Relaxed structures from a DFT study of interstitial N at the Si core of the basal 30° Shockley partial in SiC (P63mc)

They can include metastable forms and reference structures, such as a clean host or a free molecule. Learned potentials proposed many of the starting structures, and made any amorphous part.

The defect in the dipole's cell (C448NSi448, charge +2, net moment 1 μB), relaxed in r2SCAN:
897
Lattice="19.1785 -20.1684 -0.681 18.2296 20.1684 0.7312 0 0 12.3107" pbc="T T T"
Si 17.135 0.312 0.048
C 15.39 -0.33 0.097
C 20.674 -0.317 0.059
Si 11.866 0.266 0.05
C 17.281 -17.956 0.174
Si 20.844 -17.331 0.183
C 20.892 -15.441 0.239
Si 19.121 -14.806 0.246
Si 19.094 -4.733 0.24
C 19.039 -2.838 0.175
C 24.43 -2.799 0.212
Si 15.484 -2.219 0.201
Si 20.795 -2.206 0.161
Si 26.212 -2.154 0.247
C 15.561 -15.432 0.267
C 19.144 -12.912 0.282
C 24.503 -12.926 0.311
Si 15.591 -12.284 0.314
Si 20.929 -12.29 0.286
C 15.593 -10.402 0.319
C 20.932 -10.398 0.302
Si 17.37 -9.771 0.299
Si 22.713 -9.767 0.326
C 17.36 -7.879 0.287
C 22.703 -7.864 0.325
Si 15.58 -7.26 0.299
Si 20.913 -7.25 0.292
C 15.559 -5.376 0.276
C 20.889 -5.357 0.257
Si 13.777 -4.755 0.313
Si 24.467 -4.707 0.295
C 13.738 -2.863 0.279
Si 10.248 -2.318 0.337
C 13.811 -12.902 0.352
C 10.257 -10.393 0.422
C 26.288 -10.403 0.385
Si 12.037 -9.772 0.37
Si 28.071 -9.772 0.45
C 12.032 -7.893 0.354
Si 10.252 -7.284 0.415
Si 26.282 -7.224 0.398
C 10.248 -5.414 0.42
C 26.275 -5.308 0.371
C 28.066 -7.855 0.475
Si 8.478 -4.784 0.493
Si 29.894 -4.707 0.535
C 8.485 -2.907 0.533
C 31.67 -5.348 0.587
C 29.93 -2.798 0.586
Si 5.001 -2.222 0.645
Si 8.667 0.248 0.59
C 3.222 -2.845 0.658
Si 31.755 -2.193 0.671
C 5.077 -0.328 0.743
C 31.857 -0.295 0.808
Si 3.332 0.313 0.768
Si 35.438 0.322 0.821
Si 30.124 0.364 0.834
C 3.43 2.203 0.865
Si 7.053 2.788 0.934
Si 33.759 2.852 0.938
C 8.848 2.115 0.988
C 30.216 2.239 0.988
C 7.092 4.686 0.993
Si 5.306 5.338 0.959
Si 32.032 5.382 1.049
Si 7.113 7.858 1.039
Si 28.493 2.912 1.088
C 28.48 4.777 1.143
Si 10.698 5.297 1.122
C 10.69 7.213 1.123
Si 26.711 5.412 1.237
C 26.712 7.286 1.23
Si 12.472 7.853 1.206
Si 28.488 7.908 1.165
C 12.465 9.756 1.214
Si 24.926 10.4 1.225
C 24.929 12.278 1.22
Si 12.473 12.92 1.243
C 24.997 2.263 1.328
C 12.498 4.685 1.26
C 23.182 4.753 1.331
Si 16.074 5.352 1.333
C 16.052 7.248 1.285
C 21.385 7.264 1.313
Si 17.827 7.878 1.307
Si 23.153 7.897 1.286
C 17.818 9.766 1.292
C 23.15 9.774 1.265
Si 14.249 10.39 1.26
Si 19.596 10.4 1.292
C 14.252 12.293 1.277
C 19.604 12.292 1.297
Si 17.829 12.915 1.304
Si 23.159 12.909 1.267
C 17.854 14.804 1.332
C 23.174 14.79 1.297
Si 16.085 15.436 1.329
Si 21.412 15.431 1.331
C 14.339 2.191 1.43
C 19.699 2.216 1.448
Si 12.522 2.787 1.358
Si 17.909 2.84 1.441
Si 23.209 2.874 1.39
C 17.864 4.727 1.366
Si 21.399 5.377 1.351
C 16.136 17.333 1.386
Si 17.93 17.963 1.406
Si 25.094 0.389 1.494
C 18.012 19.859 1.483
C 18.044 -0.323 1.598
C 23.369 -0.294 1.578
Si 14.446 0.3 1.609
Si 19.781 0.322 1.571
C 19.939 -17.958 1.707
Si 18.181 -17.324 1.72
C 16.386 -2.847 1.741
C 21.727 -2.821 1.715
Si 18.137 -2.211 1.701
Si 23.495 -2.188 1.72
C 12.66 -0.351 1.699
C 18.223 -15.437 1.778
Si 16.459 -14.799 1.805
Si 21.798 -14.814 1.788
C 16.476 -12.909 1.842
C 21.821 -12.915 1.823
Si 18.257 -12.287 1.826
Si 23.609 -12.296 1.848
C 18.261 -10.4 1.836
Si 20.039 -9.769 1.838
C 14.693 -7.881 1.846
C 20.028 -7.873 1.83
Si 18.244 -7.254 1.82
C 18.22 -5.366 1.789
C 23.577 -5.336 1.833
Si 16.434 -4.74 1.798
Si 21.774 -4.722 1.789
C 27.187 -2.737 1.845
Si 12.824 -2.233 1.811
Si 12.927 -12.273 1.9
C 12.926 -10.399 1.899
C 23.61 -10.397 1.87
Si 14.703 -9.77 1.861
Si 25.393 -9.765 1.916
C 25.386 -7.85 1.926
Si 12.912 -7.264 1.881
Si 23.594 -7.237 1.868
C 12.892 -5.38 1.868
Si 11.111 -4.757 1.943
Si 27.183 -4.676 1.917
Si 9.364 -9.772 1.969
C 9.362 -7.899 1.958
Si 7.589 -7.275 2.019
Si 28.966 -7.231 2.031
C 7.597 -5.402 2.042
C 28.971 -5.318 2.045
C 11.065 -2.832 1.951
Si 5.839 -4.75 2.101
Si 32.584 -4.724 2.147
Si 7.665 -2.259 2.114
Si 29.02 -2.181 2.113
C 5.877 -2.857 2.159
C 32.631 -2.823 2.206
Si 2.353 -2.209 2.207
Si 34.438 -2.202 2.248
C 7.828 -0.368 2.193
C 2.427 -0.314 2.284
C 29.159 -0.274 2.337
C 34.521 -0.305 2.341
Si 0.68 0.32 2.302
Si 6.029 0.287 2.272
Si 32.768 0.335 2.36
C 6.128 2.175 2.44
Si 4.349 2.82 2.422
C 32.852 2.222 2.467
Si 31.111 2.873 2.527
C 4.398 4.714 2.481
Si 9.781 2.727 2.619
C 9.792 4.647 2.624
C 31.131 4.752 2.589
Si 8.002 5.309 2.557
C 8.009 7.223 2.583
Si 27.606 0.534 2.717
C 27.593 2.327 2.676
Si 29.374 5.409 2.666
C 29.376 7.284 2.688
Si 9.793 7.848 2.652
C 9.787 9.757 2.679
Si 11.57 10.391 2.743
Si 25.823 2.931 2.841
C 25.827 4.788 2.803
Si 13.394 5.33 2.802
C 13.375 7.233 2.76
C 24.045 7.28 2.824
Si 15.154 7.867 2.812
Si 20.492 7.887 2.849
Si 25.818 7.904 2.775
C 15.144 9.761 2.805
C 20.486 9.77 2.83
C 25.816 9.774 2.755
Si 16.926 10.395 2.828
Si 22.262 10.403 2.809
C 11.569 12.302 2.767
C 16.932 12.292 2.838
C 22.268 12.289 2.808
Si 15.154 12.914 2.825
Si 20.496 12.915 2.836
C 11.607 2.137 2.9
C 15.191 4.715 2.872
C 20.527 4.736 2.903
Si 18.742 5.363 2.897
Si 24.048 5.402 2.853
C 18.721 7.256 2.853
C 15.178 14.809 2.852
C 20.518 14.8 2.864
Si 18.752 15.435 2.88
C 18.799 17.329 2.934
C 17.034 2.207 2.989
C 22.355 2.23 2.952
Si 15.234 2.826 2.958
Si 20.568 2.851 2.97
C 15.397 -0.334 3.143
C 20.7 -0.312 3.12
C 26.045 -0.267 3.098
Si 17.138 0.312 3.107
Si 22.441 0.339 3.088
C 17.279 -17.954 3.245
Si 20.805 -2.201 3.234
Si 20.845 -17.331 3.259
C 15.56 -15.429 3.34
C 20.893 -15.441 3.316
Si 19.122 -14.806 3.324
C 20.892 -5.354 3.332
Si 19.097 -4.731 3.317
C 13.738 -2.867 3.336
C 19.045 -2.834 3.252
C 24.441 -2.794 3.291
Si 15.484 -2.222 3.266
Si 26.226 -2.164 3.329
Si 11.789 0.256 3.299
C 13.811 -12.899 3.426
C 19.144 -12.912 3.359
C 24.501 -12.923 3.389
Si 15.592 -12.282 3.388
Si 20.929 -12.29 3.363
C 15.593 -10.401 3.394
C 20.933 -10.398 3.379
Si 12.038 -9.771 3.445
Si 17.37 -9.77 3.376
Si 22.714 -9.766 3.403
C 12.033 -7.892 3.431
C 17.36 -7.879 3.363
C 22.704 -7.862 3.402
Si 15.58 -7.26 3.376
Si 20.915 -7.247 3.368
C 15.559 -5.376 3.35
C 26.278 -5.303 3.449
Si 13.778 -4.757 3.386
Si 24.471 -4.702 3.372
C 10.257 -10.389 3.497
C 26.288 -10.402 3.463
Si 28.071 -9.771 3.528
Si 10.252 -7.285 3.482
Si 26.283 -7.22 3.475
C 10.247 -5.416 3.49
C 28.066 -7.854 3.553
Si 8.475 -4.79 3.582
Si 29.892 -4.701 3.613
C 8.473 -2.918 3.644
Si 10.227 -2.316 3.598
C 31.669 -5.345 3.664
C 3.222 -2.845 3.729
C 29.924 -2.787 3.663
Si 5.002 -2.221 3.714
Si 31.748 -2.192 3.745
C 5.087 -0.327 3.786
Si 3.336 0.312 3.825
Si 8.594 0.263 3.839
C 31.843 -0.291 3.879
Si 35.439 0.325 3.886
C 3.433 2.202 3.939
Si 30.111 0.378 3.955
Si 7.038 2.803 4.019
Si 33.758 2.855 4.007
Si 5.303 5.343 4.038
C 8.813 2.139 4.084
C 30.206 2.253 4.067
C 7.084 4.696 4.072
Si 32.032 5.387 4.12
Si 7.112 7.859 4.117
C 10.218 -0.507 4.161
Si 28.487 2.946 4.209
C 28.484 4.801 4.222
Si 10.7 5.297 4.196
C 10.691 7.213 4.199
Si 28.488 7.912 4.236
C 12.503 4.69 4.332
Si 26.71 5.423 4.319
C 26.711 7.294 4.308
Si 12.473 7.853 4.283
C 12.465 9.756 4.292
C 23.151 9.775 4.343
Si 14.249 10.39 4.337
Si 24.926 10.401 4.302
C 24.93 12.28 4.296
Si 12.472 12.922 4.32
Si 23.159 12.909 4.342
C 24.989 2.259 4.41
Si 12.535 2.797 4.429
C 17.864 4.726 4.444
C 23.181 4.754 4.41
Si 16.073 5.35 4.411
Si 21.399 5.377 4.429
C 16.052 7.246 4.363
C 21.385 7.265 4.391
Si 17.827 7.877 4.385
Si 23.152 7.899 4.365
C 17.818 9.766 4.37
Si 19.596 10.4 4.37
C 14.252 12.294 4.355
C 19.604 12.292 4.375
Si 17.829 12.915 4.382
C 17.854 14.805 4.409
C 23.175 14.791 4.37
Si 16.085 15.437 4.405
Si 21.412 15.431 4.406
C 14.355 2.192 4.502
C 19.703 2.215 4.525
Si 17.909 2.837 4.518
Si 23.21 2.873 4.469
C 16.136 17.333 4.459
Si 17.93 17.963 4.48
C 23.352 -0.295 4.637
Si 19.791 0.321 4.639
Si 25.073 0.377 4.58
C 18.012 19.859 4.555
C 18.039 -0.32 4.672
Si 14.531 0.299 4.672
C 19.94 -17.959 4.783
Si 18.18 -17.326 4.796
C 16.378 -2.842 4.818
C 21.727 -2.822 4.791
Si 18.135 -2.209 4.777
Si 23.493 -2.185 4.792
C 12.844 -0.366 4.756
C 18.221 -15.438 4.855
Si 16.456 -14.799 4.882
Si 21.794 -14.811 4.867
C 16.474 -12.909 4.92
C 21.82 -12.913 4.901
Si 18.256 -12.287 4.903
Si 23.608 -12.295 4.926
C 18.26 -10.4 4.914
C 23.611 -10.395 4.948
Si 14.71 -9.773 4.939
Si 20.039 -9.769 4.915
C 14.705 -7.892 4.924
C 20.027 -7.872 4.907
Si 18.243 -7.253 4.897
Si 23.595 -7.236 4.945
C 12.925 -5.418 4.945
C 18.218 -5.364 4.865
C 23.578 -5.336 4.909
Si 16.431 -4.737 4.876
Si 21.775 -4.722 4.865
C 27.194 -2.732 4.929
Si 12.869 -2.26 4.885
Si 12.932 -12.264 4.976
C 12.93 -10.392 4.976
Si 9.366 -9.768 5.047
Si 25.394 -9.763 4.994
C 9.365 -7.891 5.037
C 25.387 -7.845 5.005
Si 12.929 -7.284 4.959
Si 11.151 -4.837 5.017
Si 27.188 -4.668 4.995
C 11.165 -3.009 5.021
Si 7.588 -7.277 5.098
Si 28.967 -7.228 5.108
C 7.59 -5.406 5.123
C 28.973 -5.315 5.123
Si 5.829 -4.756 5.179
Si 32.586 -4.724 5.222
C 5.844 -2.87 5.238
Si 7.602 -2.251 5.196
Si 29.026 -2.155 5.203
C 32.637 -2.824 5.276
Si 2.36 -2.209 5.284
Si 34.443 -2.201 5.32
C 7.616 -0.358 5.293
C 2.444 -0.313 5.359
C 34.542 -0.305 5.402
Si 0.685 0.318 5.377
Si 5.931 0.303 5.364
Si 32.805 0.34 5.418
C 29.167 -0.253 5.456
C 6.103 2.189 5.52
C 32.861 2.228 5.535
Si 4.338 2.832 5.502
Si 31.123 2.887 5.597
C 4.391 4.722 5.559
Si 8.004 5.31 5.633
Si 9.8 2.741 5.687
C 9.798 4.654 5.701
C 31.136 4.765 5.661
Si 29.387 5.445 5.733
C 8.009 7.223 5.661
Si 9.794 7.848 5.729
C 27.596 2.377 5.753
C 13.374 7.231 5.839
C 29.382 7.308 5.76
C 9.788 9.757 5.756
C 25.817 9.779 5.833
Si 11.57 10.392 5.821
C 11.569 12.304 5.845
C 10.243 -0.515 5.9
Si 25.837 2.939 5.908
C 25.824 4.798 5.882
Si 13.392 5.327 5.882
Si 24.048 5.405 5.931
C 18.722 7.255 5.931
C 24.044 7.283 5.902
Si 15.153 7.866 5.89
Si 20.493 7.886 5.927
Si 25.817 7.91 5.853
C 15.143 9.761 5.883
C 20.487 9.77 5.908
Si 16.925 10.395 5.905
Si 22.262 10.404 5.887
C 16.932 12.292 5.916
C 22.269 12.291 5.886
Si 15.154 12.915 5.902
Si 20.497 12.916 5.913
C 15.179 14.809 5.929
C 20.519 14.802 5.942
C 11.637 2.155 5.959
C 22.36 2.227 6.033
Si 15.231 2.825 6.038
Si 20.57 2.849 6.049
C 15.189 4.714 5.953
C 20.529 4.735 5.981
Si 18.743 5.363 5.975
Si 18.753 15.436 5.957
C 18.801 17.331 6.01
C 25.96 -0.276 6.115
Si 27.606 0.559 6.126
C 17.033 2.207 6.069
C 20.704 -0.314 6.197
Si 11.866 0.266 6.206
Si 17.138 0.312 6.201
Si 22.445 0.335 6.159
C 17.279 -17.955 6.323
Si 20.842 -17.332 6.338
C 19.045 -2.835 6.327
Si 20.804 -2.203 6.308
C 15.391 -0.33 6.252
C 15.559 -15.431 6.419
C 20.891 -15.441 6.394
Si 19.12 -14.807 6.402
C 19.143 -12.912 6.437
Si 20.928 -12.29 6.441
C 17.361 -7.879 6.441
Si 20.914 -7.248 6.445
C 15.559 -5.375 6.43
C 20.891 -5.355 6.408
Si 19.097 -4.731 6.393
Si 24.468 -4.702 6.448
C 13.738 -2.863 6.434
C 24.429 -2.798 6.369
Si 15.485 -2.218 6.355
Si 26.203 -2.14 6.389
C 13.809 -12.897 6.505
C 24.503 -12.926 6.466
Si 15.591 -12.282 6.468
C 15.594 -10.401 6.474
C 20.932 -10.398 6.457
C 26.289 -10.402 6.541
Si 12.039 -9.77 6.525
Si 17.371 -9.77 6.454
Si 22.713 -9.766 6.48
C 12.033 -7.891 6.509
C 22.703 -7.863 6.478
Si 15.581 -7.259 6.454
C 26.28 -5.291 6.529
Si 13.778 -4.755 6.468
Si 10.248 -2.318 6.492
C 10.258 -10.389 6.576
Si 28.071 -9.77 6.605
C 28.066 -7.851 6.63
Si 10.252 -7.284 6.57
Si 26.285 -7.215 6.554
C 10.248 -5.414 6.576
Si 8.478 -4.785 6.649
C 31.672 -5.344 6.741
Si 29.898 -4.698 6.688
C 8.485 -2.907 6.688
C 29.941 -2.792 6.737
Si 8.667 0.248 6.745
C 3.221 -2.845 6.813
Si 5 -2.222 6.8
Si 31.771 -2.191 6.818
C 5.076 -0.328 6.898
C 31.943 -0.294 6.932
Si 3.33 0.313 6.923
Si 35.438 0.324 6.965
Si 30.241 0.364 6.974
C 3.429 2.203 7.02
C 8.848 2.115 7.143
C 30.227 2.263 7.13
Si 7.052 2.787 7.09
Si 33.758 2.853 7.086
C 7.092 4.686 7.148
Si 5.306 5.338 7.114
Si 28.52 3.036 7.229
Si 32.031 5.387 7.201
Si 7.113 7.859 7.194
C 28.505 4.865 7.288
Si 10.698 5.297 7.277
C 10.691 7.214 7.278
Si 28.491 7.913 7.318
C 12.498 4.685 7.416
Si 26.713 5.432 7.395
C 16.053 7.247 7.441
C 26.71 7.3 7.387
Si 12.473 7.854 7.361
Si 23.153 7.899 7.443
C 12.465 9.757 7.37
C 17.818 9.766 7.447
C 23.151 9.775 7.421
Si 14.249 10.391 7.415
Si 19.597 10.4 7.447
Si 24.926 10.401 7.381
C 14.253 12.294 7.432
C 24.929 12.279 7.376
Si 12.474 12.923 7.397
Si 23.159 12.909 7.422
C 25.006 2.252 7.489
Si 12.522 2.787 7.513
C 17.865 4.726 7.521
C 23.185 4.749 7.489
Si 16.075 5.351 7.488
Si 21.401 5.374 7.508
C 21.386 7.263 7.469
Si 17.827 7.878 7.462
C 19.604 12.292 7.452
Si 17.829 12.915 7.459
C 17.853 14.806 7.486
C 23.174 14.791 7.452
Si 16.084 15.438 7.482
Si 21.411 15.431 7.486
C 16.135 17.336 7.536
Si 25.071 0.368 7.648
C 14.339 2.191 7.585
C 19.702 2.214 7.601
Si 17.91 2.839 7.595
Si 23.216 2.867 7.55
Si 17.93 17.964 7.558
C 18.012 19.859 7.632
C 18.052 -0.323 7.746
C 23.35 -0.301 7.74
Si 19.792 0.32 7.714
Si 14.447 0.299 7.764
C 19.936 -17.959 7.861
Si 18.177 -17.327 7.876
C 18.22 -15.438 7.934
Si 21.797 -14.815 7.944
C 18.221 -5.366 7.942
Si 21.77 -4.725 7.943
C 16.388 -2.847 7.895
C 21.718 -2.826 7.87
Si 18.139 -2.212 7.853
Si 23.481 -2.192 7.868
C 12.66 -0.351 7.854
Si 16.455 -14.801 7.961
C 16.473 -12.911 7.998
C 21.821 -12.915 7.978
Si 18.256 -12.288 7.981
Si 23.608 -12.295 8.003
C 18.26 -10.401 7.991
C 23.61 -10.396 8.025
Si 14.705 -9.767 8.017
Si 20.039 -9.77 7.993
C 14.694 -7.879 8.001
C 20.028 -7.873 7.984
Si 12.912 -7.264 8.037
Si 18.244 -7.254 7.975
Si 23.593 -7.241 8.022
C 12.892 -5.379 8.023
C 23.574 -5.34 7.984
Si 16.435 -4.739 7.953
C 27.197 -2.672 8.015
Si 12.824 -2.233 7.966
Si 12.931 -12.265 8.058
C 12.93 -10.394 8.055
Si 9.365 -9.772 8.126
Si 25.394 -9.764 8.07
C 9.362 -7.9 8.114
C 25.386 -7.847 8.08
Si 11.111 -4.757 8.098
Si 27.19 -4.655 8.073
C 11.065 -2.832 8.106
Si 7.589 -7.275 8.175
Si 28.965 -7.225 8.185
C 7.597 -5.402 8.198
C 28.973 -5.307 8.2
Si 5.838 -4.75 8.257
Si 32.586 -4.723 8.303
C 5.876 -2.857 8.314
Si 7.665 -2.259 8.27
Si 29.08 -2.139 8.279
C 7.828 -0.367 8.348
C 32.638 -2.821 8.36
Si 2.352 -2.209 8.362
Si 34.446 -2.201 8.403
C 2.424 -0.314 8.439
Si 6.028 0.287 8.428
Si 27.96 0.687 8.428
C 29.467 -0.278 8.517
C 34.548 -0.306 8.495
Si 0.675 0.319 8.457
Si 32.808 0.334 8.519
C 6.128 2.175 8.595
C 32.864 2.223 8.619
Si 4.348 2.82 8.577
C 4.397 4.714 8.636
Si 31.125 2.878 8.682
C 31.136 4.759 8.745
Si 8.002 5.309 8.712
C 8.009 7.223 8.738
C 27.678 2.464 8.801
Si 9.781 2.727 8.774
C 9.792 4.647 8.78
Si 29.388 5.441 8.829
C 29.382 7.306 8.849
Si 9.793 7.849 8.807
C 9.787 9.758 8.833
C 13.376 7.233 8.916
Si 25.818 7.909 8.933
C 25.816 9.777 8.912
Si 11.57 10.393 8.898
C 11.568 12.306 8.922
Si 25.866 2.918 8.983
C 15.191 4.715 9.027
C 25.834 4.785 8.96
Si 13.394 5.33 8.957
Si 24.054 5.399 9.009
C 18.722 7.255 9.009
C 24.046 7.279 8.98
Si 15.154 7.867 8.967
Si 20.492 7.886 9.005
C 15.144 9.761 8.96
C 20.487 9.77 8.985
Si 16.926 10.395 8.983
Si 22.262 10.403 8.965
C 16.932 12.292 8.993
C 22.268 12.289 8.964
Si 15.154 12.915 8.98
Si 20.496 12.915 8.991
C 15.179 14.81 9.008
C 20.517 14.801 9.02
Si 18.751 15.436 9.035
C 11.607 2.137 9.055
C 17.035 2.206 9.143
C 22.35 2.226 9.108
Si 15.235 2.825 9.113
Si 20.564 2.85 9.125
C 20.527 4.735 9.059
Si 18.741 5.363 9.053
C 18.796 17.33 9.089
Si 22.416 0.336 9.243
C 15.399 -0.334 9.296
C 20.684 -0.317 9.276
Si 17.141 0.311 9.258
C 17.28 -17.956 9.405
Si 20.843 -17.332 9.414
C 19.04 -2.837 9.408
C 24.402 -2.812 9.449
Si 15.485 -2.222 9.421
Si 20.797 -2.206 9.388
C 25.841 -0.299 9.368
C 15.559 -15.433 9.499
C 20.892 -15.442 9.471
Si 19.12 -14.808 9.479
C 19.143 -12.913 9.515
C 24.501 -12.923 9.544
Si 15.591 -12.284 9.546
Si 20.928 -12.29 9.518
C 15.593 -10.402 9.549
C 20.932 -10.398 9.534
Si 17.37 -9.771 9.531
C 17.361 -7.879 9.518
Si 15.581 -7.26 9.532
Si 20.913 -7.25 9.522
C 15.56 -5.376 9.505
C 20.889 -5.358 9.486
Si 13.779 -4.757 9.541
Si 19.094 -4.733 9.472
Si 24.458 -4.721 9.528
C 13.739 -2.867 9.491
Si 26.187 -2.231 9.511
Si 11.79 0.256 9.454
C 13.81 -12.901 9.585
C 26.288 -10.402 9.618
Si 12.038 -9.771 9.602
Si 22.713 -9.768 9.558
C 12.033 -7.892 9.587
C 22.703 -7.864 9.557
Si 10.252 -7.285 9.638
Si 26.283 -7.22 9.628
C 10.247 -5.417 9.646
C 26.276 -5.294 9.602
C 10.258 -10.391 9.657
Si 28.071 -9.77 9.682
C 28.066 -7.852 9.707
Si 8.475 -4.79 9.737
C 31.672 -5.346 9.82
Si 29.897 -4.702 9.77
C 8.473 -2.918 9.799
C 29.944 -2.799 9.825
Si 10.227 -2.316 9.753
N 27.114 0.124 9.816
C 3.221 -2.845 9.885
Si 5.002 -2.221 9.869
Si 31.772 -2.191 9.909
C 5.085 -0.327 9.941
Si 3.334 0.312 9.981
Si 8.594 0.263 9.994
C 31.934 -0.297 10.06
Si 35.439 0.322 10.054
Si 30.22 0.356 10.104
C 3.432 2.202 10.095
C 8.813 2.139 10.239
C 30.241 2.248 10.227
Si 7.038 2.803 10.174
Si 33.758 2.85 10.17
C 7.084 4.696 10.227
Si 5.303 5.343 10.193
C 10.218 -0.507 10.316
Si 28.529 2.978 10.347
Si 32.031 5.383 10.282
Si 7.113 7.858 10.272
C 28.502 4.826 10.386
Si 10.7 5.297 10.351
C 10.691 7.214 10.354
Si 12.473 7.853 10.438
Si 28.491 7.91 10.401
C 12.465 9.756 10.447
C 12.503 4.69 10.487
Si 26.718 5.422 10.473
C 16.052 7.246 10.518
C 21.385 7.264 10.547
C 26.713 7.293 10.463
Si 17.826 7.878 10.54
Si 23.154 7.897 10.52
C 17.818 9.766 10.525
C 23.151 9.774 10.498
Si 14.249 10.39 10.492
Si 19.596 10.4 10.525
Si 24.926 10.401 10.459
C 14.253 12.294 10.51
C 19.604 12.292 10.53
C 24.929 12.28 10.453
Si 12.474 12.922 10.475
Si 17.829 12.915 10.537
Si 23.159 12.909 10.498
C 23.174 14.791 10.525
C 24.982 2.238 10.563
Si 12.535 2.797 10.584
Si 23.205 2.874 10.622
C 17.863 4.725 10.6
C 23.181 4.752 10.565
Si 16.073 5.35 10.566
Si 21.399 5.377 10.584
C 17.854 14.805 10.565
Si 16.085 15.437 10.562
Si 21.411 15.431 10.562
C 16.135 17.334 10.618
Si 17.93 17.963 10.639
C 14.356 2.192 10.657
C 19.699 2.214 10.681
Si 17.907 2.837 10.674
C 18.012 19.859 10.717
C 18.033 -0.322 10.829
C 23.25 -0.318 10.84
Si 14.532 0.298 10.826
Si 19.781 0.32 10.798
Si 24.914 0.362 10.827
C 19.941 -17.96 10.94
Si 18.132 -2.211 10.933
C 12.845 -0.366 10.911
Si 18.18 -17.327 10.955
C 18.222 -15.439 11.012
Si 16.457 -14.801 11.04
Si 21.794 -14.811 11.022
C 18.217 -5.365 11.021
Si 16.43 -4.738 11.032
Si 21.766 -4.73 11.022
C 16.376 -2.843 10.974
C 21.707 -2.835 10.951
Si 12.87 -2.26 11.04
Si 23.463 -2.204 10.964
C 16.474 -12.91 11.076
C 21.819 -12.913 11.056
Si 12.929 -12.27 11.137
Si 18.256 -12.288 11.059
Si 23.608 -12.296 11.081
C 12.929 -10.397 11.133
C 18.26 -10.401 11.069
C 23.61 -10.396 11.103
Si 14.709 -9.775 11.095
Si 20.038 -9.77 11.071
Si 25.394 -9.765 11.148
C 14.704 -7.893 11.079
C 20.027 -7.873 11.063
Si 12.929 -7.285 11.115
Si 18.242 -7.254 11.053
Si 23.592 -7.242 11.101
C 12.926 -5.419 11.101
C 23.572 -5.341 11.067
C 27.19 -2.743 11.089
Si 9.366 -9.769 11.204
C 9.365 -7.892 11.193
C 25.386 -7.848 11.157
Si 11.152 -4.837 11.172
Si 27.186 -4.68 11.157
C 11.165 -3.009 11.176
Si 7.588 -7.277 11.254
Si 28.966 -7.231 11.264
C 7.59 -5.406 11.278
C 28.973 -5.319 11.278
Si 5.829 -4.756 11.335
Si 29.043 -2.167 11.347
Si 32.586 -4.726 11.382
C 5.844 -2.87 11.393
C 32.639 -2.828 11.444
Si 7.602 -2.251 11.351
Si 2.359 -2.209 11.44
C 7.616 -0.358 11.448
Si 34.444 -2.203 11.485
C 2.444 -0.314 11.516
Si 0.685 0.318 11.537
Si 5.931 0.303 11.518
C 29.223 -0.273 11.587
C 34.544 -0.307 11.584
Si 32.804 0.332 11.611
Si 27.552 0.477 11.552
C 6.104 2.189 11.675
C 32.866 2.221 11.706
Si 4.338 2.832 11.657
C 4.391 4.721 11.714
Si 9.8 2.74 11.842
Si 31.127 2.874 11.766
C 31.136 4.754 11.828
Si 8.004 5.31 11.789
C 8.009 7.223 11.816
C 27.608 2.307 11.868
C 9.798 4.654 11.856
Si 29.383 5.423 11.912
C 29.38 7.293 11.93
Si 9.794 7.848 11.884
C 9.787 9.757 11.911
C 25.83 4.781 12.03
Si 13.392 5.327 12.038
C 13.374 7.231 11.994
Si 15.153 7.866 12.045
Si 25.819 7.905 12.009
C 15.143 9.76 12.038
C 25.817 9.776 11.989
Si 11.57 10.391 11.976
Si 22.262 10.403 12.042
C 11.569 12.302 12
C 22.269 12.29 12.041
C 10.243 -0.515 12.055
C 11.637 2.155 12.114
Si 25.846 2.918 12.055
C 15.189 4.714 12.108
C 20.526 4.736 12.136
Si 18.741 5.364 12.13
Si 24.052 5.398 12.084
C 18.721 7.256 12.086
C 24.046 7.278 12.057
Si 20.492 7.887 12.082
C 20.487 9.77 12.063
Si 16.925 10.394 12.061
C 16.932 12.291 12.071
Si 15.154 12.914 12.058
Si 20.497 12.915 12.069
C 15.179 14.808 12.086
C 20.519 14.802 12.097
Si 18.753 15.436 12.113
C 17.032 2.207 12.226
C 22.349 2.228 12.189
Si 15.23 2.825 12.194
Si 20.563 2.852 12.204
C 18.801 17.331 12.168
C 26.027 -0.26 12.319
Si 22.398 0.338 12.348
